First-principles data

Compound & System & Theory & Remark & Result \\
\hline
amorphous oxide of Ga and Zn in the atomic ratio 1:1 & Ga atom (bonded to 4 O; 3.25 Å from the defect) at an O vacancy (charge 0; the missing O was bonded to 1 Ga and 3 Zn; nearest metals Zn at 1.6 Å, Ga at 1.6 Å, Zn at 1.8 Å, Ga at 3.0 Å and Zn at 3.0 Å) & r²SCAN & such values missed their lab check; a learned potential made the glass & quadrupole coupling C_Q of ⁷¹Ga 11.1 MHz; field-gradient asymmetry η 0.85 \\
Si2N2O & recoiling N atom, sinoite structure, axes c < b < a, bonded to 3 Si, 200-atom cell at 0 K, kicked about 3° off [010], 26° from pointing at a bonded neighbour, on a line that passes 0.6 Å from the N atom 2.8 Å ahead, one trajectory after a recoil of 27.1 eV & HSE06 on r2SCAN geometries & not checked against measurements & potential energy over the perfect crystal's (at the trajectory's highest frame) 20.97 eV \\
amorphous Na2Si2O5 & one Ar atom, at one cell's bottleneck, in a ring of 3 Na, 3 Si and 6 O atoms, centred 1.04 Å from the nearest atom of the undisturbed glass, closest contact Ar to Na 2.58 Å, at the transition state & r2SCAN+rVV10 & a learned potential made the glass; bonds of the glass change & Bader charge of Ar -0.03 e; largest displacement of an atom of the glass 1.80 Å; strain energy of the glass 1.15 eV \\
amorphous In-Ga-Zn-O (In:Ga:Zn = 1:3:2) & O atom (neighbours Ga at 2.01 Å (which has 5 O), Zn at 2.04 Å (4 O), In at 2.20 Å (4 O), In at 2.20 Å (5 O); 3.93 Å from the defect) at an O vacancy holding one H (charge 0; as H on metal; the missing O was bonded to 1 In and 2 Ga; nearest metals Ga at 1.8 Å, Ga at 2.0 Å, In at 2.4 Å, Zn at 3.3 Å and In at 3.6 Å) & HSE06 on r2SCAN geometries & not checked against measurements; a learned potential made the glass; this form is never the stable one in HSE06 & isotropic ¹⁷O hyperfine coupling -127 MHz; principal ¹⁷O hyperfine value (smallest in size) -107 MHz; principal ¹⁷O hyperfine value (middle in size) -107 MHz; principal ¹⁷O hyperfine value (largest in size) -168 MHz \\
AlN(10-10) with all Al on-top sites singly occupied by NH2 and all N on-top sites by H & band of the rock of NH2 bonded to Al (6 modes per cell) at the reacting site before the step N-H* + MoO2Cl2 → N-MoO2Cl* + HCl, lateral cell size 0.9 nm² & PBEsol & not checked against measurements & infrared intensity (per cell, field normal to the surface) 92 km/mol \\
fivefold-coordinated site on ScF3(100) & ligand transfer F* + TiCl4 → Cl* + TiFCl3, which hands Cl to a top Sc atom (originally bonded to 5 F), lateral cell area of 1.62 nm² & RPBE//r2SCAN+rVV10 & r2SCAN+rVV10 missed its lab check on barriers; a higher saddle may lie on the way; a lower path may exist & activation barrier (from the adsorbed state) 0.35 eV; transition-state energy (relative to the separated reactants) 0.40 eV; reverse barrier (from the adsorbed products) 0.11 eV \\
OH-covered a-Ta2O5 with 4.7 OH nm⁻² & reaction O-H* + O-TiCl3* → (O)2TiCl2* + HCl (later ligand exchange; following O-H* + TiCl4 → O-TiCl3* + HCl; the grafted Ti is bonded to two O and one OH of the surface), 1.27 nm² slab cell & rev-vdW-DF2//r2SCAN+rVV10 & r2SCAN+rVV10 missed its lab check on barriers; may be largely strain; one patch of a glass that a learned potential made & activation barrier 0.71 eV; reverse barrier (from the adsorbed products) 0.41 eV \\
the aqueous cleavage of the Sn-O bond of Sn(OH)3-OSn(OH)2CH3 (a cluster model of a tin-oxo resist) by H3PO4 & 3 further explicit waters, etchant at 1 mol/L, a path on which the metal first binds the new group & ωB97M-V/SMD//B3LYP-D4 & this method missed its lab check; the change with temperature is unreliable; rough, as its top isn't a saddle; the metal has fewer neighbors than in many solids, so may react far more easily than its film; the metal may hold too few waters; ωB97M-V's barriers on metals are below measured ones; forms with a further bridge, which can be much lower, were left out & Gibbs energy barrier at 80 °C (largest rise from the reactants or any minimum reached first) 44.9 kJ/mol; log10 of the Eyring rate per bond in s⁻¹ (80 °C, 1 mol/L of etchant) 6.2; Gibbs energy barrier at 160 °C (largest rise from the reactants or any minimum reached first) 46.1 kJ/mol; log10 of the Eyring rate per bond in s⁻¹ (160 °C, 1 mol/L of etchant) 7.4 \\